First-principles data

[r²SCAN+rVV10] amorphous SiO₂ after drying, with 1.4 free OH/nm² and exposed, strained Si centers, surface O atom (bonded to Si, and to Si of the adsorbate; 0.3 Å below the adsorbate-free surface's top heavy atom) beside reacted Si(OEt)4 (split into C6H15O3Si (on O) and C2H5O (on Si)), adsorbed at an areal density of 0.69/nm² (remark: one small patch, and a learned potential made the glass; the surface is metastable, as it has a lower form; other products may be lower): bond length d(O-Si) = 1.62 Å, d(O–Si_ads) = 1.64 Å
[HSE06 ΔSCF on r²SCAN geometries] amorphous InGaZnO4 of low density (4.75 g/cm³), O atom (neighbours Ga at 1.84 Å (which has 3 O), Zn at 1.84 Å (3 O), In at 2.07 Å (5 O); 2.57 Å from the defect) at an O vacancy holding one H (charge +1; as H on metal; the missing O was bonded to 1 Ga and 3 Zn; nearest metals Ga at 1.7 Å, Zn at 2.0 Å, Zn at 2.3 Å, Zn at 2.6 Å and Ga at 3.8 Å) (remark: not checked against measurements; a learned potential made the glass; without the cell's charged background, about 0.2 eV higher per unit of positive charge): O 1s binding energy relative to the average for oxygen in the defect-free film = 0.23 eV